Relaxed structures from a DFT study of a P vacancy near the interface of pseudomorphic In0.5Ga0.5As on InP(001)

They can include metastable forms and reference structures, such as a clean host or a free molecule. Learned potentials proposed many of the starting structures, and made any amorphous part.

A periodic cell (As112Ga48In144P79, charge +3), relaxed in HSE06:
383
Lattice="11.8138 11.8138 0 -11.8138 11.8138 0 0 0 35.5036" pbc="T T T"
As -1.536 1.569 0.752
As 1.534 4.338 0.752
As -7.443 7.476 0.752
As -1.536 7.476 0.752
As 4.372 7.476 0.752
As -4.373 10.245 0.752
As 1.535 10.246 0.752
As 7.442 10.246 0.752
As -7.443 13.382 0.751
As -1.535 13.383 0.752
As 4.372 13.383 0.752
As -4.372 16.153 0.752
As 1.535 16.152 0.752
As 7.441 16.152 0.752
As -1.536 19.29 0.752
As 1.534 22.059 0.752
In 0 0.001 2.183
Ga -2.954 2.954 2.235
Ga 2.953 2.954 2.234
In -5.907 5.907 2.184
In 0 5.907 2.184
In 5.907 5.907 2.184
Ga -8.861 8.861 2.234
Ga -2.954 8.861 2.235
Ga 2.953 8.861 2.235
Ga 8.86 8.861 2.234
In -5.907 11.814 2.183
In 0 11.815 2.184
In 5.907 11.814 2.184
Ga -2.954 14.768 2.234
Ga 2.953 14.768 2.235
In 0 17.721 2.184
As -1.598 4.455 3.674
As 4.309 4.455 3.673
As -4.31 7.361 3.674
As 1.597 7.361 3.674
As -7.505 10.362 3.673
As -1.598 10.362 3.674
As 4.309 10.362 3.674
As 10.216 10.362 3.673
As -10.217 13.268 3.673
As -4.31 13.267 3.673
As 1.597 13.268 3.674
As 7.504 13.268 3.674
As -1.598 16.269 3.673
As 4.309 16.269 3.674
As -4.31 19.174 3.673
As 1.597 19.174 3.673
In 0 2.954 5.114
In -5.908 8.861 5.114
In 0 8.862 5.114
In 5.907 8.862 5.114
In -5.907 14.768 5.114
In -0.001 14.768 5.115
In 5.906 14.769 5.114
In 0 20.675 5.114
Ga -2.954 5.908 5.158
Ga 2.953 5.908 5.157
Ga -8.861 11.815 5.157
Ga -2.954 11.815 5.158
Ga 2.953 11.815 5.158
Ga 8.86 11.815 5.158
Ga -2.954 17.722 5.157
Ga 2.952 17.722 5.158
As -4.323 4.423 6.605
As 1.584 4.423 6.605
As -1.585 7.395 6.605
As 4.322 7.394 6.605
As -10.23 10.33 6.604
As -4.324 10.33 6.605
As 1.583 10.33 6.605
As 7.491 10.329 6.605
As -7.492 13.301 6.604
As -1.586 13.301 6.605
As 4.322 13.301 6.605
As 10.23 13.301 6.605
As -4.323 16.236 6.605
As 1.583 16.237 6.605
As -1.585 19.207 6.604
As 4.321 19.208 6.605
In 0 0.001 8.065
Ga -2.954 2.955 8.066
Ga 2.953 2.955 8.067
In -5.909 5.908 8.065
In -0.001 5.908 8.063
In 5.907 5.908 8.064
Ga -8.862 8.863 8.066
Ga -2.955 8.862 8.067
Ga 2.954 8.863 8.066
Ga 8.861 8.862 8.067
In -5.909 11.815 8.065
In -0.001 11.816 8.065
In 5.907 11.816 8.063
Ga -2.955 14.769 8.068
Ga 2.953 14.771 8.067
In -0.003 17.722 8.065
As -1.593 4.434 9.537
As 4.315 4.433 9.538
As -4.318 7.385 9.537
As 1.591 7.385 9.535
As -7.501 10.341 9.539
As -1.594 10.342 9.538
As 4.315 10.341 9.537
As 10.222 10.339 9.538
As -10.221 13.29 9.537
As -4.317 13.291 9.537
As 1.589 13.293 9.536
As 7.499 13.291 9.536
As -1.594 16.247 9.539
As 4.314 16.248 9.539
As -4.314 19.196 9.537
As 1.589 19.2 9.534
In -0.002 2.952 10.99
Ga -2.959 5.907 10.993
Ga 2.953 5.91 10.992
In -5.91 8.862 10.996
In 0 8.863 10.99
In 5.912 8.865 10.989
Ga -8.862 11.815 10.999
Ga -2.956 11.817 10.997
Ga 2.956 11.822 10.992
Ga 8.861 11.817 10.995
In -5.907 14.768 10.995
In -0.001 14.77 10.996
In 5.908 14.769 10.993
Ga -2.953 17.723 10.999
Ga 2.949 17.727 10.992
In 0 20.676 10.997
As -4.323 4.439 12.472
As 1.585 4.436 12.466
As -1.59 7.383 12.465
As 4.327 7.38 12.465
As -10.229 10.344 12.473
As -4.328 10.349 12.471
As 7.493 10.346 12.47
As 1.582 10.352 12.464
As -7.49 13.285 12.474
As -1.59 13.29 12.471
As 4.323 13.289 12.47
As 10.23 13.286 12.471
As -4.322 16.248 12.473
As 1.58 16.26 12.467
As -1.583 19.192 12.473
As 4.315 19.197 12.468
Ga 2.951 2.954 13.904
In -0.016 5.896 13.927
In 5.907 5.907 13.942
Ga -2.96 8.863 13.903
Ga 2.968 8.88 13.886
Ga 8.869 8.87 13.906
In -0.004 11.82 13.942
In 5.913 11.822 13.944
In 11.807 11.808 13.947
Ga -2.954 14.77 13.918
Ga 2.958 14.785 13.898
Ga 8.857 14.764 13.906
In 5.891 17.717 13.938
Ga 2.95 20.675 13.916
In -5.91 11.814 13.957
In -0.001 17.723 13.956
As -1.599 4.409 15.408
As 4.314 4.404 15.406
As -4.335 7.417 15.389
As 1.595 7.411 15.364
As -7.507 10.317 15.411
As -1.607 10.324 15.402
As 4.313 10.32 15.405
As 10.217 10.315 15.414
As -10.206 13.301 15.399
As -4.31 13.312 15.414
As 1.585 13.34 15.384
As 7.505 13.315 15.408
As -1.599 16.224 15.412
As 4.305 16.226 15.409
As -4.294 19.207 15.394
As 1.596 19.221 15.408
Ga -3.005 5.897 16.799
Ga 2.942 5.928 16.779
In 0.011 8.857 16.834
Ga 8.861 11.817 16.84
Ga 2.968 11.872 16.793
Ga 2.949 17.725 16.844
In -0.005 2.92 16.864
In -5.921 8.858 16.898
In 5.95 8.871 16.855
Ga -8.865 11.803 16.853
Ga -2.956 11.816 16.852
In -5.905 14.765 16.899
In 0.002 14.781 16.899
In 5.906 14.772 16.883
Ga -2.943 17.724 16.854
In 0.003 20.672 16.893
As -4.379 4.525 18.341
As 1.598 4.494 18.323
As 4.41 7.241 18.316
As -1.596 7.355 18.284
As -10.279 10.421 18.341
As -4.379 10.43 18.337
As 7.446 10.431 18.344
As 1.478 10.5 18.279
As -7.438 13.195 18.337
As -1.537 13.205 18.337
As 4.371 13.208 18.338
As 10.279 13.197 18.345
As -4.369 16.332 18.337
As 1.531 16.346 18.339
As -1.527 19.105 18.341
As 4.361 19.109 18.339
In 3.31 9.213 19.523
In -0.35 5.55 19.589
In -3.019 8.854 19.917
In -5.92 11.799 19.945
In 5.94 11.854 19.933
In -8.867 14.701 19.922
In 8.811 14.725 19.886
In -2.94 14.779 19.898
In 2.96 14.793 19.884
In 0.004 17.726 19.95
In 5.88 17.714 19.933
In -2.93 20.682 19.887
In 2.946 20.669 19.903
In -0.008 23.603 19.936
In 0.007 11.877 19.963
In -5.844 17.729 19.967
P -1.51 4.371 21.446
P -4.474 7.404 21.406
P -7.383 10.311 21.404
P -1.49 10.336 21.368
P 4.458 10.34 21.434
P -10.344 13.273 21.409
P -4.43 13.304 21.378
P 7.372 13.311 21.436
P 1.472 13.35 21.404
P -7.337 16.183 21.373
P -1.467 16.226 21.403
P 4.431 16.227 21.408
P -4.397 19.22 21.407
P 1.469 19.219 21.406
P -1.468 22.126 21.41
In 2.944 11.872 22.849
In 0.008 2.892 22.893
In -3.017 5.914 22.854
In 5.963 8.85 22.887
In -5.932 8.865 22.919
In -8.854 11.787 22.883
In -2.985 11.845 22.884
In 8.87 11.8 22.872
In -5.859 14.719 22.924
In -0.006 14.791 22.918
In 5.89 14.78 22.911
In -2.928 17.714 22.883
In 2.947 17.726 22.867
In 0.004 20.668 22.905
In 3.299 5.553 23.221
In -0.332 9.185 23.243
P -4.431 4.435 24.367
P 1.442 4.396 24.398
P -1.514 7.33 24.391
P 4.461 7.413 24.393
P -10.334 10.336 24.365
P -4.426 10.339 24.358
P 7.389 10.343 24.364
P 1.525 10.371 24.387
P -7.387 13.275 24.36
P -1.478 13.284 24.358
P 4.423 13.284 24.365
P 10.329 13.277 24.367
P -4.418 16.249 24.36
P 1.483 16.258 24.363
P -1.475 19.191 24.365
P 4.417 19.188 24.363
In 5.908 11.815 25.843
In 2.951 14.778 25.842
In 8.856 14.763 25.843
In 0.004 17.724 25.849
In 5.892 17.721 25.844
In -2.943 20.672 25.842
In 2.949 20.669 25.849
In -0.001 23.613 25.844
In 0.011 5.914 25.905
In 2.945 8.848 25.904
In -3.001 8.867 25.89
In -5.906 11.808 25.855
In -0.008 11.857 25.888
In -8.847 14.712 25.894
In -2.949 14.766 25.855
In -5.856 17.707 25.892
P -1.481 4.422 27.315
P -4.448 7.368 27.327
P 1.476 7.381 27.348
P -7.384 10.332 27.31
P -1.475 10.335 27.31
P 4.437 10.34 27.314
P 10.336 10.335 27.312
P -10.352 13.269 27.329
P -4.43 13.288 27.309
P 1.489 13.304 27.326
P 7.381 13.289 27.307
P -7.381 16.241 27.311
P -1.472 16.244 27.31
P 4.43 16.242 27.312
P -4.414 19.209 27.328
P 1.475 19.196 27.315
In -0.002 2.949 28.805
In -2.955 5.902 28.806
In 2.967 5.892 28.82
In -5.917 8.863 28.805
In -0.012 8.871 28.819
In 5.909 8.861 28.805
In -8.855 11.8 28.806
In -2.957 11.816 28.801
In 2.957 11.814 28.806
In 8.86 11.813 28.792
In -5.9 14.76 28.8
In -0.004 14.776 28.804
In 5.906 14.766 28.791
In -2.942 17.714 28.805
In 2.952 17.72 28.794
In 0 20.672 28.793
P 1.481 4.418 30.264
P -1.486 7.388 30.264
P 4.429 7.391 30.264
P -4.425 10.328 30.258
P 1.484 10.332 30.264
P 7.39 10.333 30.258
P -7.389 13.296 30.258
P -1.482 13.296 30.258
P 4.428 13.298 30.258
P 10.327 13.295 30.258
P -4.424 16.235 30.258
P 1.484 16.238 30.26
P 7.387 16.232 30.258
P -1.479 19.205 30.261
P 4.421 19.201 30.26
P 1.479 22.138 30.261
In 0 -0.002 31.719
In -5.908 5.906 31.719
In 0.001 5.906 31.725
In -5.906 11.813 31.721
In -0.001 11.817 31.725
In 5.908 11.814 31.721
In -5.902 17.718 31.724
In 0.002 17.721 31.722
In -2.958 8.861 31.763
In 2.954 8.859 31.763
In 8.861 8.86 31.757
In -8.858 14.762 31.762
In -2.954 14.765 31.759
In 2.954 14.767 31.757
In 8.859 14.765 31.759
In 2.952 20.671 31.76
P -1.472 4.45 33.203
P 4.436 4.451 33.204
P -4.438 7.36 33.204
P 1.471 7.362 33.206
P -7.378 10.357 33.202
P -1.471 10.358 33.204
P 4.437 10.359 33.204
P 10.342 10.358 33.203
P -10.344 13.267 33.204
P -4.436 13.268 33.204
P 1.472 13.27 33.205
P 7.378 13.269 33.205
P -1.471 16.265 33.203
P 4.436 16.264 33.203
P -4.435 19.177 33.204
P 1.471 19.175 33.207
In 0 2.953 34.658
In -2.954 5.906 34.706
In 2.955 5.906 34.707
In -5.908 8.86 34.658
In -0.001 8.861 34.66
In 5.907 8.86 34.659
In -8.86 11.812 34.705
In -2.954 11.814 34.707
In 2.954 11.814 34.707
In 8.861 11.813 34.706
In -5.907 14.766 34.659
In 0 14.768 34.658
In 5.906 14.767 34.659
In -2.952 17.72 34.706
In 2.954 17.72 34.706
In -0.001 20.675 34.658

A periodic cell (As112Ga48In144P79, charge +2, net moment 1 μB), relaxed in HSE06:
383
Lattice="11.8138 11.8138 0 -11.8138 11.8138 0 0 0 35.5036" pbc="T T T"
As -1.536 1.568 0.748
As 1.534 4.338 0.748
As -7.443 7.475 0.747
As -1.536 7.475 0.749
As 4.372 7.476 0.749
As -4.373 10.245 0.748
As 1.534 10.246 0.749
As 7.442 10.245 0.748
As -7.442 13.381 0.747
As -1.536 13.382 0.748
As 4.371 13.383 0.749
As -4.372 16.152 0.748
As 1.534 16.152 0.748
As 7.441 16.152 0.748
As -1.535 19.289 0.747
As 1.535 22.058 0.746
In 0 -0.001 2.18
Ga -2.954 2.954 2.231
Ga 2.953 2.953 2.231
In -5.908 5.907 2.181
In -0.001 5.907 2.181
In 5.907 5.907 2.181
Ga -8.861 8.86 2.231
Ga -2.955 8.861 2.232
Ga 2.953 8.861 2.232
Ga 8.861 8.86 2.231
In -5.908 11.814 2.181
In -0.001 11.815 2.182
In 5.907 11.814 2.181
Ga -2.954 14.767 2.232
Ga 2.953 14.768 2.232
In 0 17.721 2.181
As -1.598 4.455 3.673
As 4.309 4.455 3.672
As -4.311 7.361 3.673
As 1.597 7.361 3.673
As -7.505 10.361 3.672
As -1.599 10.362 3.673
As 4.309 10.362 3.673
As 10.216 10.361 3.672
As -10.217 13.267 3.672
As -4.311 13.268 3.673
As 1.596 13.269 3.674
As 7.504 13.268 3.673
As -1.598 16.269 3.673
As 4.308 16.269 3.674
As -4.31 19.174 3.672
As 1.596 19.174 3.672
In -0.001 2.954 5.115
In -5.909 8.861 5.116
In -0.001 8.862 5.115
In 5.907 8.862 5.115
In -5.908 14.768 5.115
In -0.001 14.769 5.117
In 5.906 14.769 5.116
In 0 20.675 5.115
Ga -2.955 5.908 5.159
Ga 2.953 5.908 5.158
Ga -8.861 11.815 5.158
Ga -2.955 11.815 5.16
Ga 2.953 11.816 5.159
Ga 8.86 11.815 5.158
Ga -2.954 17.722 5.159
Ga 2.952 17.723 5.16
As -4.324 4.424 6.607
As 1.583 4.423 6.606
As -1.586 7.395 6.607
As 4.322 7.394 6.606
As -10.231 10.33 6.607
As -4.325 10.331 6.608
As 1.583 10.331 6.607
As 7.491 10.33 6.607
As -7.493 13.301 6.607
As -1.586 13.302 6.608
As 4.322 13.302 6.608
As 10.229 13.301 6.607
As -4.324 16.237 6.607
As 1.583 16.239 6.609
As -1.585 19.208 6.607
As 4.32 19.208 6.609
In -0.001 0.002 8.07
Ga -2.954 2.956 8.071
Ga 2.952 2.956 8.071
In -5.909 5.909 8.071
In -0.001 5.909 8.068
In 5.906 5.909 8.07
Ga -8.863 8.864 8.074
Ga -2.955 8.863 8.072
Ga 2.953 8.864 8.07
Ga 8.861 8.863 8.072
In -5.909 11.816 8.071
In -0.001 11.817 8.07
In 5.907 11.817 8.07
Ga -2.955 14.77 8.074
Ga 2.953 14.771 8.073
In -0.002 17.724 8.073
As -1.593 4.434 9.542
As 4.314 4.434 9.542
As -4.318 7.386 9.542
As 1.59 7.386 9.54
As -7.501 10.342 9.545
As -1.595 10.342 9.542
As 4.315 10.341 9.541
As 10.222 10.34 9.544
As -10.223 13.292 9.542
As -4.318 13.293 9.544
As 1.589 13.294 9.542
As 7.499 13.293 9.543
As -1.594 16.248 9.545
As 4.314 16.248 9.545
As -4.315 19.198 9.542
As 1.589 19.202 9.546
In -0.002 2.955 11.001
Ga -2.957 5.909 11.002
Ga 2.952 5.911 11.001
In -5.91 8.864 11.005
In -0.001 8.864 11
In 5.91 8.865 11
Ga -8.863 11.818 11.009
Ga -2.957 11.818 11.006
Ga 2.954 11.821 11.002
Ga 8.861 11.818 11.005
In -5.91 14.77 11.006
In -0.001 14.771 11.005
In 5.908 14.771 11.005
Ga -2.955 17.725 11.008
Ga 2.952 17.726 11.006
In -0.002 20.68 11.01
As -4.322 4.442 12.48
As 1.584 4.439 12.474
As -1.589 7.384 12.474
As 4.324 7.381 12.473
As -4.327 10.349 12.479
As 7.492 10.347 12.478
As -10.231 10.351 12.485
As 1.582 10.351 12.473
As -7.494 13.289 12.483
As -1.589 13.29 12.478
As 4.322 13.288 12.478
As 10.23 13.288 12.479
As -4.325 16.253 12.481
As 1.581 16.258 12.477
As -1.587 19.194 12.483
As 4.319 19.197 12.479
Ga -2.955 2.954 13.919
Ga 2.948 2.958 13.921
In -0.01 5.904 13.945
Ga -8.864 8.864 13.925
Ga -2.959 8.864 13.917
Ga 2.961 8.874 13.903
Ga 8.862 8.869 13.922
Ga -2.956 14.772 13.926
Ga 2.956 14.78 13.914
In -0.003 0.006 13.967
In 5.904 5.911 13.958
In -5.911 11.816 13.966
In -0.003 11.821 13.955
In 5.912 11.822 13.956
In -0.002 17.724 13.966
In 5.901 17.723 13.959
As -1.597 4.413 15.417
As 4.309 4.41 15.418
As -4.319 7.416 15.412
As 1.594 7.413 15.388
As -7.508 10.32 15.418
As -1.606 10.326 15.41
As 4.31 10.32 15.412
As 10.217 10.317 15.419
As -10.214 13.321 15.424
As -4.313 13.316 15.418
As 1.588 13.331 15.402
As 7.505 13.317 15.416
As -1.601 16.225 15.418
As 4.308 16.227 15.415
As -4.307 19.215 15.413
As 1.597 19.222 15.415
Ga -2.979 5.897 16.835
Ga 2.94 5.924 16.815
Ga 8.862 11.819 16.85
Ga 2.968 11.853 16.821
In -0.01 2.951 16.904
In -5.919 8.861 16.907
In 0.001 8.86 16.861
In 5.928 8.877 16.886
Ga -8.866 11.811 16.861
Ga -2.959 11.819 16.859
In -5.908 14.768 16.907
In 0 14.779 16.907
In 5.907 14.774 16.896
Ga -2.948 17.725 16.861
Ga 2.951 17.725 16.855
In 0.002 20.674 16.903
As -4.378 4.527 18.348
As -1.569 7.343 18.32
As 4.391 7.255 18.339
As -10.279 10.425 18.346
As -4.383 10.435 18.341
As 7.448 10.432 18.349
As 1.484 10.483 18.303
As -7.44 13.198 18.345
As -1.54 13.207 18.341
As 4.371 13.208 18.344
As -4.372 16.334 18.344
As 1.533 16.342 18.344
As -1.529 19.106 18.345
As 4.366 19.108 18.345
As 1.574 4.527 18.356
As 10.28 13.199 18.352
In 3.179 9.104 19.662
In -0.186 5.747 19.796
In -2.996 8.87 19.913
In 5.93 11.845 19.937
In -8.866 14.727 19.916
In -2.949 14.774 19.905
In 2.955 14.784 19.896
In 8.836 14.75 19.89
In 5.891 17.721 19.946
In -2.935 20.68 19.895
In 2.949 20.671 19.905
In -0.003 23.612 19.945
In -5.915 11.809 19.953
In -0.01 11.855 19.965
In -5.863 17.726 19.968
In 0.003 17.724 19.952
P 1.471 1.475 21.409
P -1.495 4.389 21.444
P -4.452 7.404 21.405
P 7.405 7.406 21.407
P -7.38 10.312 21.404
P -1.465 10.307 21.381
P 4.454 10.337 21.434
P -4.427 13.301 21.395
P 1.472 13.33 21.404
P 7.378 13.316 21.424
P -7.36 16.205 21.383
P -1.467 16.223 21.403
P 4.432 16.225 21.407
P 1.47 19.218 21.406
P -1.468 22.127 21.41
In 0.001 2.909 22.898
In -2.994 5.911 22.871
In -5.92 8.859 22.908
In 5.947 8.852 22.892
In -8.857 11.794 22.875
In -2.954 11.812 22.876
In 2.94 11.846 22.866
In 8.865 11.805 22.868
In -5.878 14.738 22.917
In -0.001 14.779 22.908
In 5.894 14.774 22.905
In -2.933 17.715 22.875
In 2.949 17.723 22.866
In 0.004 20.669 22.903
In -0.071 8.903 22.956
In 3.145 5.697 23.086
P 1.5 10.325 24.338
P -4.434 4.432 24.364
P 1.445 4.405 24.387
P -1.483 7.346 24.355
P 4.444 7.405 24.375
P -10.333 10.338 24.36
P -4.423 10.337 24.351
P 7.388 10.344 24.36
P -7.387 13.276 24.355
P -1.476 13.279 24.35
P 4.423 13.282 24.36
P 10.327 13.277 24.364
P -4.419 16.248 24.355
P 1.483 16.253 24.358
P -1.476 19.19 24.36
P 4.421 19.187 24.358
In -2.96 8.865 25.841
In -5.902 11.806 25.84
In -0.007 11.81 25.834
In 5.905 11.813 25.838
In -2.948 14.76 25.84
In 2.95 14.77 25.836
In 8.855 14.764 25.838
In 0.004 17.72 25.839
In 5.898 17.72 25.839
In -2.947 20.671 25.835
In 2.952 20.669 25.839
In 0 23.616 25.838
In -0.006 5.912 25.874
In 2.942 8.861 25.867
In -8.846 14.731 25.867
In -5.878 17.705 25.861
P -1.48 4.422 27.31
P -4.429 7.376 27.301
P 1.476 7.38 27.321
P 7.389 7.388 27.311
P -7.38 10.333 27.302
P -1.471 10.33 27.301
P 4.433 10.336 27.306
P 10.336 10.334 27.306
P -10.346 13.278 27.314
P -4.429 13.286 27.302
P 1.478 13.28 27.295
P 7.38 13.287 27.304
P -7.382 16.241 27.306
P -1.473 16.24 27.301
P 4.43 16.24 27.305
P 1.476 19.195 27.307
In -0.001 2.95 28.792
In -2.956 5.905 28.79
In 2.959 5.899 28.799
In -5.905 8.858 28.782
In -0.004 8.862 28.798
In 5.906 8.858 28.79
In -8.855 11.803 28.79
In -2.952 11.811 28.784
In 2.952 11.813 28.788
In 8.859 11.811 28.785
In -5.901 14.76 28.787
In 0 14.76 28.778
In 5.905 14.765 28.783
In -2.947 17.713 28.787
In 2.953 17.718 28.784
In 0.001 20.67 28.783
P -7.387 7.388 30.247
P -4.423 10.326 30.248
P -7.388 13.295 30.25
P -1.48 13.293 30.248
P 4.425 13.295 30.25
P -4.424 16.234 30.25
P 1.481 16.23 30.246
P -1.482 19.202 30.25
P 1.481 4.419 30.255
P -1.484 7.387 30.254
P 4.426 7.389 30.255
P 1.483 10.329 30.254
P 7.388 10.329 30.251
P 10.329 13.294 30.252
P 7.387 16.233 30.251
P 1.481 22.139 30.251
In -5.908 5.905 31.709
In 0 5.905 31.714
In -8.858 8.857 31.745
In -11.813 11.811 31.71
In -5.905 11.811 31.709
In -0.001 11.813 31.712
In 5.906 11.812 31.71
In -2.952 14.763 31.746
In 2.952 14.765 31.746
In 8.859 14.765 31.748
In -5.904 17.717 31.713
In 0.001 17.716 31.706
In -2.953 20.671 31.747
In -2.955 8.859 31.75
In 2.953 8.859 31.752
In -8.858 14.763 31.75
P -1.472 4.449 33.199
P 4.436 4.45 33.198
P -4.437 7.36 33.198
P 1.471 7.361 33.2
P -7.377 10.356 33.195
P -1.471 10.357 33.198
P 4.436 10.358 33.199
P 10.342 10.356 33.197
P -10.343 13.267 33.198
P -4.435 13.267 33.196
P 1.471 13.268 33.198
P 7.377 13.268 33.198
P -1.471 16.263 33.196
P 4.435 16.263 33.196
P -4.435 19.175 33.198
P 1.471 19.173 33.194
In 0.001 20.672 34.649
In 0 2.952 34.652
In -2.954 5.906 34.7
In 2.954 5.905 34.7
In -5.907 8.859 34.651
In -0.001 8.86 34.654
In 5.907 8.859 34.652
In -8.859 11.812 34.698
In -2.954 11.813 34.699
In 2.953 11.813 34.7
In 8.86 11.812 34.698
In -5.906 14.765 34.652
In 0 14.766 34.651
In 5.906 14.767 34.651
In -2.952 17.719 34.698
In 2.953 17.719 34.697
